Computed values

monoclinic Zr2HfSe3Te3 (Cm), ultrathin sheet, 1 layer
functional: r²SCAN+D3(BJ)
DOS near EF (about ±0.2 eV): 0.166 states/eV per atom

tetragonal hafnium molybdenum germanide Hf4MoGe3 (I4/mcm), (101) surface, 11.7 Å film
functional: DFT (PBEsol)
DOS near EF (about ±0.2 eV): 0.677 states/eV per atom

orthorhombic Y-Ir compound Y3Ir (Pnma), (010) surface, 9.2 Å film
functional: r2SCAN meta-GGA
DOS near EF (about ±0.2 eV): 1.286 states/eV per atom

rhombohedral Sc-Rh-Au-Cu compound Sc4Rh2AuCu (R-3m), (10-10) surface, 4.0 Å film
functional: HSE06 hybrid DFT
DOS near EF (about ±0.2 eV): 0.588 states/eV per atom

tetragonal magnesium ruthenium phosphide Mg2Ru2P (P4/mbm), (100) surface, 9.0 Å film
functional: HSEsol
DOS near EF (about ±0.2 eV): 0.190 states/eV per atom

tetragonal Mg-Sc-Ni compound MgSc2Ni (P4/mmm), (110) surface, 9.0 Å film
functional: HSE06 hybrid DFT
DOS near EF (about ±0.2 eV): 0.684 states/eV per atom

Sc5Ru4In (P4/mmm), (101) surface, 12.6 Å film
functional: HSE06 hybrid DFT
DOS near EF (about ±0.2 eV): 0.469 states/eV per atom

orthorhombic barium iridium arsenide BaIrAs2 (Cmcm), (001) surface, 4.5 Å film
functional: r²SCAN+D3(BJ)
DOS near EF (about ±0.2 eV): 0.479 states/eV per atom

triclinic Sr-Ca-Rh compound SrCa3Rh (P-1), (001) surface, 14.1 Å film
functional: DFT (PBEsol)
DOS near EF (about ±0.2 eV): 0.674 states/eV per atom

tetragonal cerium rhodium germanide CeRh2Ge2 (I4/mmm), (100) surface, 8.2 Å film
functional: EV93
DOS near EF (about ±0.2 eV): 1.681 states/eV per atom
spin polarization ratio near the Fermi energy: 59.78 %
max. atomic spin moment ms: 0.825 μ_B

orthorhombic Ba-Pd-Zn compound BaPdZn2 (Cmcm), (001) surface, 11.3 Å film
functional: HSE06 hybrid DFT
DOS near EF (about ±0.2 eV): 0.404 states/eV per atom

rhombohedral Ba-Pb compound BaPb3 (R-3m), (0001) surface, 22.9 Å film
functional: rev-vdW-DF2
DOS near EF (about ±0.2 eV): 0.501 states/eV per atom

rhombohedral Ca-Mg-Cu compound Ca2Mg2Cu (R-3m), (11-20) surface, 5.2 Å film
functional: HSE06 hybrid DFT
DOS near EF (about ±0.2 eV): 0.574 states/eV per atom

tetragonal Nb-Cu compound Nb5Cu (P4/mmm), (110) surface, 4.7 Å film
functional: r²SCAN+SOC
DOS near EF (about ±0.2 eV): 1.231 states/eV per atom

hexagonal zirconium platinum germanide ZrPtGe (P6_3mc), (11-20) surface, 4.3 Å film
functional: optPBE-vdW
DOS near EF (about ±0.2 eV): 0.523 states/eV per atom

Ca2Ni2Zn (Immm)
functional: HSE03
DOS near EF (about ±0.2 eV): 0.385 states/eV per atom

SrNbO3 (I4/mcm), (100) surface, 8.5 Å film
functional: HSE06 hybrid DFT
DOS near EF (about ±0.2 eV): 0.292 states/eV per atom

tetragonal Ir-Rh compound Ir8Rh (I4/mmm)
functional: HISS
DOS near EF (about ±0.2 eV): 0.659 states/eV per atom

tetragonal Hf-Ni-Sn compound Hf2Ni2Sn (P4_2/mnm), (101) surface, 9.7 Å film
functional: r2SCAN meta-GGA
DOS near EF (about ±0.2 eV): 0.581 states/eV per atom

hexagonal Ti-Pd-In compound TiPdIn (P6_3/mmc)
functional: r2SCAN meta-GGA
DOS near EF (about ±0.2 eV): 0.712 states/eV per atom

monoclinic scandium zirconium nitride Sc5ZrN6 (C2/m), (010) surface, 14.3 Å film
functional: r2SCAN meta-GGA
DOS near EF (about ±0.2 eV): 0.162 states/eV per atom

LaCoAl (C2/m), (010) surface, 4.4 Å film
functional: DFT (PBEsol)
DOS near EF (about ±0.2 eV): 0.714 states/eV per atom

tetragonal Ca-Pd-Ag compound Ca5Pd4Ag (P4/mmm)
functional: DFT-LDA
DOS near EF (about ±0.2 eV): 0.336 states/eV per atom

tetragonal NiLaGeN (P4/nmm), (100) surface, 3.8 Å film
functional: DFT-LDA
DOS near EF (about ±0.2 eV): 0.273 states/eV per atom

orthorhombic SnWS3Se (Imm2), (110) surface, 10.2 Å film
functional: DFT-LDA
DOS near EF (about ±0.2 eV): 0.432 states/eV per atom

orthorhombic Ru-Ni-Al compound RuNi5Al6 (Cmmm), (010) surface, 12.3 Å film
functional: DFT (PBEsol)
DOS near EF (about ±0.2 eV): 0.511 states/eV per atom

orthorhombic V-Cu compound V3Cu (Cmmm)
functional: HSE06 hybrid DFT
DOS near EF (about ±0.2 eV): 0.654 states/eV per atom
mean Fermi velocity ⟨vF⟩: 4.532 10⁵ m/s

MnCo4Ni8 (C2/m), (100) surface, 11.7 Å film
functional: HSE06 hybrid DFT
DOS near EF (about ±0.2 eV): 0.224 states/eV per atom
spin polarization ratio near the Fermi energy: -0.28 %
max. atomic spin moment ms: 3.903 μ_B

NbO (niobium monoxide), (110)-oriented film, about 10 Å thick, with W for the outermost Nb
functional: r²SCAN+rVV10
DOS near EF (about ±0.2 eV): 0.567 states/eV per atom

orthorhombic Nb-Au compound NbAu (Cmme), (100) surface, 5.4 Å film
functional: HSE06 hybrid DFT
DOS near EF (about ±0.2 eV): 0.550 states/eV per atom

hexagonal ordered ScTe0.5Se0.5 (P-6m2), (11-20) surface, 7.7 Å film
functional: HSE06 hybrid DFT
DOS near EF (about ±0.2 eV): 0.526 states/eV per atom

Ti2Rh3, (001) film, about 8 Å thick, with Ir for the outermost Rh
functional: MS0
DOS near EF (about ±0.2 eV): 0.947 states/eV per atom